compound	system	functional	remark	result
single Hf adatom at a densely packed step edge of Ag(100)	-	r²SCAN+rVV10	this method missed its lab check on metal adatoms; the adatom is metastable, as it's lower once it enters or rearranges the surface	adsorption energy at the step's foot, from the free atom (negative if bound) -4.200 eV
reaction Ti(N(CH3)2)3(NH2)(Cp)* → Ti(N(CH3)2)3(Cp)* + NH2* on N/Ti-terminated TiN(100)	-	r²SCAN+rVV10//rev-vdW-DF2	this method puts whole depositions too far uphill	reaction energy (each species adsorbed separately) -0.03 eV
amorphous Si2N2O with 1.7 NH2, 3.4 OH and 3.4 NH per nm²	etch step (*N)(*O)2Si(NH2) + HF(g) + H2O(g) → (*N)(*O)2SiF + H2O(g) + NH3(g) (HF replacing NH2, with H2O as the proton's relay), at the Si that starts bonded to O at 1.63, O at 1.64, N at 1.71 and N at 1.72 Å, whose 1.71 Å bond breaks, 1.18 nm² cell	RPBE//r²SCAN+rVV10	r2SCAN+rVV10 missed its lab check on barriers; its edge-sharing tetrahedra may be unusually reactive; one patch of a glass that a learned potential made; one site of one small amorphous model; the surface is metastable, as it has a lower form	activation barrier (from the adsorbed state) 0.89 eV; overall barrier (largest rise from any state to a later one, desorption included) 0.89 eV
gas-phase reaction Hf(CH3CH(CH3)O)4 + SiH3NHSiH3 → Hf(CH3CH(CH3)O)3(N(SiH3)2) + CH3CH(CH3)OH	second reactant: a molecular model of an imide bridge; surface modeled: silicon nitride	ωB97X-D3(BJ)	-	activation entropy at 298 K and 1 bar (from separated reactants, singlet path) -236.2 J/(mol K); zero-point contribution to the activation enthalpy (from separated reactants, singlet path) -0.8 kJ/mol